Formula & Case & Theory & Remark & Piezoelectrically stiffened longitudinal sound velocity along the c axis [km s⁻¹] \\
\hline
Zr-substituted wurtzite ZnO (cation-site fraction 2.08%) with compensating cation vacancies (cation-site fraction 2.08%) & zero external stress, random alloy modelled by one Zn$_{46}$ZrO$_{48}$ SQS & r2SCAN+rVV10 & not checked against measurements & 6.21 \\
(Mg, Hf)-codoped wurtzite AlN (25% and 25% of cation sites, respectively) with consecutive basal planes filled in turn by the dopants & Al$_{24}$Mg$_{12}$Hf$_{12}$N$_{48}$ supercell, zero stress & r2SCAN+rVV10 & - & 7.04 \\
Mg and Sn co-doped wurtzite GaN (12.5% and 12.5% of cation sites, respectively) & zero external stress, random alloy modelled by one Ga$_{36}$Mg$_6$Sn$_6$N$_{48}$ SQS & HSE06 & not checked against measurements & 7.63 \\
Ge-substituted wurtzite ZnO (cation-site fraction 2.08%) with compensating cation vacancies (cation-site fraction 2.08%) & zero external stress, random alloy modelled by one Zn$_{46}$GeO$_{48}$ SQS & PBEsol & not checked against measurements & 6.19 \\
w-ZnO with Li at 4.17% of the metal sites and charge-balancing vacancies at 2.08% of the O sites & zero external stress, random alloy modelled by one Zn$_{46}$Li$_2$O$_{47}$ SQS & PBEsol & not checked against measurements & 6.18 \\
wurtzite ZnO with Sn on 2.08% of the cation sites and compensating vacancies on 2.08% of the cation sites & stress-free, one quasi-random Zn46SnO48 cell & HSE06 & not checked against measurements & 6.15 \\
beryllium-doped wurtzite ZnO (8.33% of cation sites) & (0001) film, +3% epitaxial strain, one Zn$_{44}$Be$_4$O$_{48}$ SQS supercell & r2SCAN & not checked against measurements & 6.14 \\
Li and Ta co-doped wurtzite GaN (4.17% and 4.17% of cation sites, respectively) & zero external stress, random alloy modelled by one Ga$_{44}$Li$_2$Ta$_2$N$_{48}$ SQS & LDA & not checked against measurements & 7.62 \\